First-principles data

unsupported 5-cation-layer HfO₂ (101) slab cleaved from the tetragonal P42/nmc phase, indexed on a 3.6 × 3.6 × 5.2 Å cell, with 4 HF taken up on each face per 45 Å² cell by r2SCAN+rVV10 (remark: not checked against measurements; it may have no barrier to the lower form; sensitive to the arrangement of H; only metastable) => mean bond length of F bound to 1 cation (at the face with the lower vacuum level) 2.00 Å, mean Bader charge of F bound to 1 cation (at the face with the lower vacuum level) -0.74 e, mean cation–F bond length for 2-coordinate F on the lower-vacuum-level side 2.13 angstrom, mean Bader charge on F atoms coordinated by 2 cations on the lower-vacuum-level face -0.77 e, mean cation–F bond length for 3-coordinate F on the lower-vacuum-level side 2.31 angstrom, mean Bader charge on F atoms coordinated by 3 cations on the lower-vacuum-level face -0.78 e